Na2CdGeS4 (I-42m) | GGA-PBEsol | single-crystal elastic constant C13 29.67 GPa | single-crystal elastic constant C33 64.15 GPa | single-crystal elastic constant C44 1.93 GPa | ν_VRH 0.418
tetragonal CrPd5Cu2 (I4/mmm, #139), in the CrNi5Cu2 lattice | r²SCAN | single-crystal elastic constant C13 466.7 GPa | single-crystal elastic constant C33 601.4 GPa | single-crystal elastic constant C44 224.2 GPa | maximum atom-resolved spin moment 2.678 Bohr magnetons | ν_VRH 0.366 | polycrystalline longitudinal sound velocity 7.391 km s⁻¹